Simulation summary

| formula | symmetry | case | functional | remark | result |
|---|---|---|---|---|---|
| HfPtSe3Te | P3m1 | - | PBE+D3(BJ) | - | density of states N(E) averaged over approximately EF ± 0.2 eV 0.199 states/eV per atom |
| Cd2ZnSSe2 | Cm | - | DFT-PBEsol | - | volume per atom 25 Å3/atom |
| MoNbN2 | I41/amd | - | PW91 | - | density of states N(E) averaged over approximately EF ± 0.2 eV 0.597 states/eV per atom |
| Sb2Te3 | - | sheet, +0.5% biaxial strain in its plane | PBE+D3(BJ) | - | calculated band-gap energy 0.7 eV |
| ordered In0.25Ga0.75N | P-4m2 | biaxial ε∥ = -1.2%, (001) plane | SevenNet-l3i5 (machine-learned potential) | without LO-TO splitting | maximum zone-center phonon frequency (no LO-TO splitting) 653 cm⁻¹ |
| Pr3ZnC (praseodymium zinc carbide) | Pm-3m | - | PBE+D4+U | - | density of states N(E) averaged over approximately EF ± 0.2 eV 0.939 states/eV per atom; spin polarization near EF 1.84 %; largest on-site spin moment 1.985 μB |
| ordered InP0.5Sb0.5 | R3m | biaxial ε∥ = -1%, (0001) plane | DFT-PBE | - | lattice parameter a 4.405 Å; unit cell dimension c 22.04 Å; calculated density 5.144 g/cm^3; mean NN distance 2.649 Å; d_min(Sb–first shell) 2.783 Å; longest Sb–neighbour distance in the first coordination sphere 2.864 Å |
| PbSb (lead antimonide) | Fm-3m | - | PET-OMat-S (machine-learned potential) | - | compression modulus 37 GPa |